Compound  Space group  Case  Method  Remark  Result
BeZn3Se2S2  Cmm2  -  GGA-PBEsol  -  longitudinal speed of sound in a polycrystal 5.190 km/s; transverse speed of sound in a polycrystal 2.816 km/s; elastic Debye temperature 348.6 K
InAl₇PAs₇  Cm  V_{As}⁰ (site 4 of 5), 32-atom cell  DFT-LDA  doubtful  net spin moment of the cell 0.133 μB; largest spin moment on one atom 0.028 μB
PdTl2F6  Fm-3m  (110) surface, 12.1 Å film  HSE  -  theoretical band gap 3.77 eV
TiVO4  C2/m  (001) surface, 12.3 Å film  AM05  -  work function 5.01 eV
Li₂HfBr₆  P3̄1m  Fᵢ⁰, 27-atom cell  HLE16  -  net spin moment of the cell 1 μB; largest spin moment on one atom 0.537 μB
SrTe3  P-421m  -  GGA-PBEsol  -  volume 31.2 Å³ per atom
Y₅RuIr₄  P4/mmm  (101) face, 13.3 Å film  HSE  doubtful  density of states within about 0.2 eV of the Fermi level 0.380 states/eV per atom
PtCu₂  I4₁/amd  (110) face, 7.8 Å film  r²SCAN  -  work function 4.81 eV